With r²SCAN+rVV10, we obtain for Fr2ZnS2 [Ibam] a density of states effective mass for electrons of 0.24 mₑ, an effective conduction band density of states (300 K) of 2.9e+18 cm⁻³, a CB1–CB2 separation of 1.43 eV, an effective mass (holes) of 3.0 mₑ, a valence band DOS mass of 6.6 mₑ and an effective density of states in the valence band at 300 K of 4.2e+20 cm⁻³.
With r²SCAN+rVV10, we obtain for InCl2 [Pnna] a density of states effective mass for electrons of 1.1 mₑ, an effective conduction band density of states (300 K) of 2.9e+19 cm⁻³, a CB1–CB2 separation of 0.11 eV, an effective mass (holes) of 1.7 mₑ, a valence band DOS mass of 3.3 mₑ and an effective density of states in the valence band at 300 K of 1.5e+20 cm⁻³.
With r²SCAN+U, we obtain for RbVP2O7 [P21/c] a density of states effective mass for electrons of 5.9 mₑ, an effective conduction band density of states (300 K) of 3.6e+20 cm⁻³, a spacing of the two lowest conduction bands in the spin channel of the CBM of 0.00 eV, a separation between the spin-up and spin-down conduction band minima of 1.28 eV, an effective mass (holes) of 33 mₑ and a valence band DOS mass of 13 mₑ.
Calculations on Cs2Cd3F8 [C2/m] with r2SCAN yield a density of states effective mass for electrons of 0.58 mₑ, an effective conduction band density of states (300 K) of 1.1e+19 cm⁻³, a CB1–CB2 separation of 2.88 eV, an effective mass (holes) of 9.3 mₑ, a valence band DOS mass of 9.8 mₑ and an effective density of states in the valence band at 300 K of 7.7e+20 cm⁻³.
Calculations on Ba2Ho(BO3)2Cl [P21/m] with r2SCAN yield a density of states effective mass for electrons of 1.3 mₑ, an effective conduction band density of states (300 K) of 3.9e+19 cm⁻³, a CB1–CB2 separation of 0.02 eV, an effective mass (holes) of 3.4 mₑ, a valence band DOS mass of 3.7 mₑ and an effective density of states in the valence band at 300 K of 1.8e+20 cm⁻³.
With r2SCAN, we obtain for LiUO2(BO3) [P21/c] a density of states effective mass for electrons of 22 mₑ, an effective conduction band density of states (300 K) of 2.6e+21 cm⁻³, a CB1–CB2 separation of 0.00 eV, an effective mass (holes) of 1.3 mₑ, a valence band DOS mass of 3.9 mₑ and an effective density of states in the valence band at 300 K of 2e+20 cm⁻³.
Calculations on half-Heusler ScRhTe with r2SCAN yield a density of states effective mass for electrons of 1.7 mₑ, an effective conduction band density of states (300 K) of 5.3e+19 cm⁻³, a CB1–CB2 separation of 0.53 eV, an effective mass (holes) of 0.31 mₑ, a valence band DOS mass of 0.96 mₑ and an effective density of states in the valence band at 300 K of 2.4e+19 cm⁻³.
Calculations on Li5Ni3Ti2O10 [P-1] with r²SCAN+U yield a density of states effective mass for electrons of 3.0 mₑ, an effective conduction band density of states (300 K) of 1.3e+20 cm⁻³, a spacing of the two lowest conduction bands in the spin channel of the CBM of 2.35 eV, a separation between the spin-up and spin-down conduction band minima of 1.87 eV, an effective mass (holes) of 3.2 mₑ and a valence band DOS mass of 5.3 mₑ.
With r²SCAN+U, we obtain for manganese fluoride (MnF3) [Pbam] a density of states effective mass for electrons of 0.74 mₑ, an effective conduction band density of states (300 K) of 1.6e+19 cm⁻³, a spacing of the two lowest conduction bands in the spin channel of the CBM of 1.74 eV, a separation between the spin-up and spin-down conduction band minima of 3.17 eV, an effective mass (holes) of 1.9 mₑ and a valence band DOS mass of 3.8 mₑ.
Calculations on gadolinium cobalt hydride (GdCoH6) [R-3m] with r2SCAN yield a density of states effective mass for electrons of 2.5 mₑ, an effective conduction band density of states (300 K) of 1e+20 cm⁻³, a spacing of the two lowest conduction bands in the spin channel of the CBM of 0.58 eV, an effective mass (holes) of 1.2 mₑ, a valence band DOS mass of 1.9 mₑ and an effective density of states in the valence band at 300 K of 6.3e+19 cm⁻³.
With r2SCAN, we obtain for BaGa2O3S [Imm2] a density of states effective mass for electrons of 0.36 mₑ, an effective conduction band density of states (300 K) of 5.5e+18 cm⁻³, a CB1–CB2 separation of 1.73 eV, an effective mass (holes) of 5.9 mₑ, a valence band DOS mass of 12 mₑ and an effective density of states in the valence band at 300 K of 1e+21 cm⁻³.
With r²SCAN+U, we obtain for CaNi2O4 [C2/c] a density of states effective mass for electrons of 5.3 mₑ, an effective conduction band density of states (300 K) of 3e+20 cm⁻³, a spacing of the two lowest conduction bands in the spin channel of the CBM of 0.15 eV, an effective mass (holes) of 2.7 mₑ, a valence band DOS mass of 4.1 mₑ and an effective density of states in the valence band at 300 K of 2.1e+20 cm⁻³.
Calculations on silver bismuth copper fluoride (AgBiCu2F8) [I422] with r2SCAN yield a density of states effective mass for electrons of 14 mₑ, an effective conduction band density of states (300 K) of 1.4e+21 cm⁻³, a spacing of the two lowest conduction bands in the spin channel of the CBM of 0.00 eV, a valence band DOS mass of 39 mₑ, an effective density of states in the valence band at 300 K of 6.1e+21 cm⁻³ and an E(VB) − E(VB−1) in the spin channel of the valence-band maximum of 0.00 eV.
With r²SCAN+rVV10, we obtain for C15H9F5N2O3 [P-1] a density of states effective mass for electrons of 17 mₑ, an effective conduction band density of states (300 K) of 1.7e+21 cm⁻³, a CB1–CB2 separation of 0.06 eV, an effective mass (holes) of 3.0 mₑ, a valence band DOS mass of 3.7 mₑ and an effective density of states in the valence band at 300 K of 1.8e+20 cm⁻³.
Calculations on C20H14Br2 [P21/c] with r²SCAN+rVV10 yield a density of states effective mass for electrons of 11 mₑ, an effective conduction band density of states (300 K) of 8.9e+20 cm⁻³, a CB1–CB2 separation of 0.00 eV, an effective mass (holes) of 2.9 mₑ, a valence band DOS mass of 4.6 mₑ and an effective density of states in the valence band at 300 K of 2.5e+20 cm⁻³.
Calculations on Ba2Sn [Pnma] with r2SCAN yield a density of states effective mass for electrons of 0.33 mₑ, an effective conduction band density of states (300 K) of 4.7e+18 cm⁻³, a CB1–CB2 separation of 0.53 eV, an effective mass (holes) of 0.36 mₑ, a valence band DOS mass of 0.54 mₑ and an effective density of states in the valence band at 300 K of 1e+19 cm⁻³.
With r2SCAN, we obtain for calcium indium sulfide (CaIn2S4) [Cmcm] a density of states effective mass for electrons of 0.71 mₑ, an effective conduction band density of states (300 K) of 1.5e+19 cm⁻³, a CB1–CB2 separation of 1.58 eV, an effective mass (holes) of 1.5 mₑ, a valence band DOS mass of 3.2 mₑ and an effective density of states in the valence band at 300 K of 1.5e+20 cm⁻³.
Calculations on tetragonal garnet CaGeO3 with r2SCAN yield a density of states effective mass for electrons of 0.42 mₑ, an effective conduction band density of states (300 K) of 6.8e+18 cm⁻³, a CB1–CB2 separation of 1.55 eV, an effective mass (holes) of 7.8 mₑ, a valence band DOS mass of 8.4 mₑ and an effective density of states in the valence band at 300 K of 6.1e+20 cm⁻³.
With r2SCAN, we obtain for neodymium molybdenum oxide (Nd2Mo4O15) [P-1] a density of states effective mass for electrons of 12 mₑ, an effective conduction band density of states (300 K) of 9.8e+20 cm⁻³, a CB1–CB2 separation of 0.17 eV, an effective mass (holes) of 12 mₑ, a valence band DOS mass of 11 mₑ and an effective density of states in the valence band at 300 K of 9.7e+20 cm⁻³.
With r2SCAN, we obtain for BaV2O4(SeO3)2·H2O [P21/c] a density of states effective mass for electrons of 4.1 mₑ, an effective conduction band density of states (300 K) of 2.1e+20 cm⁻³, a CB1–CB2 separation of 0.00 eV, an effective mass (holes) of 11 mₑ, a valence band DOS mass of 11 mₑ and an effective density of states in the valence band at 300 K of 9.2e+20 cm⁻³.
Calculations on rubidium gadolinium beryllium sulfide (RbGdBeS3) [Cmcm] with r²SCAN+rVV10 yield a density of states effective mass for electrons of 0.88 mₑ, an effective conduction band density of states (300 K) of 2.1e+19 cm⁻³, a spacing of the two lowest conduction bands in the spin channel of the CBM of 0.19 eV, an effective mass (holes) of 1.1 mₑ, a valence band DOS mass of 2.5 mₑ and an effective density of states in the valence band at 300 K of 9.7e+19 cm⁻³.
Calculations on Ca2VO3 [P-3m1] with r²SCAN+U yield a density of states effective mass for electrons of 3.3 mₑ, an effective conduction band density of states (300 K) of 1.5e+20 cm⁻³, a spacing of the two lowest conduction bands in the spin channel of the CBM of 0.00 eV, an effective mass (holes) of 13 mₑ, a valence band DOS mass of 20 mₑ and an effective density of states in the valence band at 300 K of 2.2e+21 cm⁻³.
Calculations on rubidium mercury gold chloride (Rb2HgAuCl6) [C2/m] with r²SCAN+rVV10 yield a density of states effective mass for electrons of 4.6 mₑ, an effective conduction band density of states (300 K) of 2.5e+20 cm⁻³, a spacing of the two lowest conduction bands in the spin channel of the CBM of 1.50 eV, an effective mass (holes) of 2.7 mₑ, a valence band DOS mass of 5.3 mₑ and an effective density of states in the valence band at 300 K of 3.1e+20 cm⁻³.
With r2SCAN, we obtain for Al2(AsO4)(OH)3 [C2/m] a density of states effective mass for electrons of 0.52 mₑ, an effective conduction band density of states (300 K) of 9.5e+18 cm⁻³, a CB1–CB2 separation of 1.31 eV, an effective mass (holes) of 3.5 mₑ, a valence band DOS mass of 5.5 mₑ and an effective density of states in the valence band at 300 K of 3.3e+20 cm⁻³.